Compound & Space group & System & Functional & Remark & Substitutional energy [eV] \\
\hline
MoVSe$_{2}$Te$_{2}$ & #156 & Sc dopant on a vanadium site ($\mathrm{Sc_{V}}$), 1 of 4 replaced & r2SCAN+rVV10 & - & -1.00 \\
PdRuF$_{6}$ & #148 & Cr dopant on a Ru site ($\mathrm{Cr_{Ru}}$), 1 of 4 replaced & DFT (PBEsol) & - & -3.83 \\
InGaAlSb$_{3}$ & #38 & Si dopant on an Al site ($\mathrm{Si_{Al}}$), 1 of 4 replaced & DFT (PBEsol) & - & 0.62 \\
Au$_{4}$In$_{3}$Sb & #139 & Ag dopant on an In site ($\mathrm{Ag_{In}}$) (site 1 of 2), 1 of 12 replaced & DFT (r2SCAN) & - & 0.78 \\
Ba2CdS3 & Pnma & Ca substituting for Ba (10-fold site), 1 in 16 & r2SCAN+D3(BJ) & - & 0.75 \\
Ag$_{3}$SbS$_{2}$Se$_{2}$ & #5 & Te dopant on a S site ($\mathrm{Te_{S}}$), 1 of 8 replaced & BLYP & doubtful: it includes the strain energy of another functional's geometry & 0.36 \\
Ti$_{5}$S$_{4}$ & #87 & Se dopant on a S site ($\mathrm{Se_{S}}$), 1 of 12 replaced & DFT-LDA & doubtful: it includes the strain energy of another functional's geometry & 0.85 \\
Hf$_{2}$Zr$_{2}$WC$_{5}$ & #160 & Na dopant on a Hf site ($\mathrm{Na_{Hf}}$) (site 2 of 2), 1 of 6 replaced & DFT (r2SCAN) & - & 7.06 \\
NbPd2Al3 & P4/mmm & Mn substituting for Nb, 1 in 4 & DFT (PBEsol) & - & 0.68 \\
YB6 & Pm-3m & Se substituting for B, 1 in 24 & SevenNet-0 (machine-learned potential) & - & 1.56 \\
Cs$_{2}$CaCd$_{2}$O$_{4}$ & #12 & Se dopant on an O site ($\mathrm{Se_{O}}$) (6-fold site), 1 of 12 replaced & hybrid DFT (HSE06) & - & 1.16 \\
Ir$_{3}$Co & #12 & Pt dopant on an Ir site ($\mathrm{Pt_{Ir}}$) (next to 3 Co and 9 Ir), 1 of 27 replaced & DFT (r2SCAN) & doubtful: it includes the strain energy of another functional's geometry & 0.00 \\
Ca$_{3}$PdAl$_{3}$Ge$_{2}$ & #157 & Si dopant on a Ge site ($\mathrm{Si_{Ge}}$), 1 of 6 replaced & SG4 & doubtful: it includes the strain energy of another functional's geometry & 0.30 \\
CdC$_{2}$O$_{4}$ & #14 & Ge dopant on a C site ($\mathrm{Ge_{C}}$), 1 of 8 replaced & r2SCAN+D3(BJ) & - & 0.93 \\
double perovskite Ba2CdWO6 & - & Ga-for-Cd substitution, 1 in 4 & DFT (r2SCAN) & - & 0.96 \\
La$_{3}$Ga$_{4}$Cl & #140 & In dopant on a Ga site ($\mathrm{In_{Ga}}$), 1 of 16 replaced & r2SCAN+SOC & - & 0.28 \\